Computed values

According to rev-vdW-DF2, the band of the antisymmetric C-H stretch of CH3 bonded to N (the higher in wavenumber of 2 such; 5 modes per cell) at the reacting site after the step O-H* + HfCp(NMe2)3 → O-Hf(NMe2)3* + CpH on OH-terminated α-cristobalite SiO$_{2}$(101) with 4.9 single Si-OH groups per nm² (1.6 nm² surface cell) (remark: not checked against measurements; the product may have lower forms) has an infrared intensity (per cell, field normal to the surface) of 15 km/mol.
According to DFT-PBEsol, the band of the antisymmetric deformation of CH3 bonded to O (mixed with the antisymmetric deformation of CH3 bonded to C; umbrella of CH3 bonded to O; 2 modes per cell) at the reacting site after the step Si-H* + Hf(MeCp)2Me(OMe) → Si-Hf(MeCp)2(OMe)* + CH4 on 2×1-reconstructed (100) face of silicon with one hydrogen atom chemisorbed on every dimer atom (1.2 nm² surface cell) (remark: not checked against measurements; the product may have lower forms) has an infrared intensity (per cell, field normal to the surface) of 0.1 km/mol.
According to DFT-PBEsol, the band of the wag of NH2 bonded to Mo (mixed with the torsion of NH2 bonded to Mo; one mode per cell) at the reacting site after the step N-MoF5* + NH3 → N-MoF4(NH2)* + HF (earlier: MoF6 binds at N-H and loses F as HF; one surface proton had also moved) on (0001) surface of β-Si$_{3}$N$_{4}$ bearing 6.0 NH$_{2}$ and 6.0 NH per square nanometer (1.5 nm² surface cell) (remark: not checked against measurements; the product may have lower forms; rough, from few k-points) has an infrared intensity (per cell, summed over both in-plane directions) of 350 km/mol.